With DD-RSH-CAM, we obtain for substitutional Ru on the Sc site in ScAl₇N₈ in Cm, #8 (atomically ordered alloy) a distance between Ru and its nearest neighbor N in the 0 charge state of 2.00 Å, a Ru dopant offset from the lattice site at q = 0 of 0.12 Å, a distance between Ru and its nearest neighbor N in the -1 charge state of 2.08 Å, a Ru dopant offset from the lattice site at q = -1 of 0.19 Å, a distance between Ru and its nearest neighbor N in the -2 charge state of 2.18 Å and a Ru dopant offset from the lattice site at q = -2 of 0.30 Å.

With DD-RSH-CAM, we obtain for Ru on Ga's site in GaAl7N8 in Cm (an ordered alloy) a distance between Ru and its nearest neighbor N in the 0 charge state of 2.01 Å, a Ru dopant offset from the lattice site at q = 0 of 0.17 Å, a distance between Ru and its nearest neighbor N in the -1 charge state of 2.10 Å, a Ru dopant offset from the lattice site at q = -1 of 0.13 Å, a distance between Ru and its nearest neighbor N in the -2 charge state of 2.18 Å and a Ru dopant offset from the lattice site at q = -2 of 0.20 Å.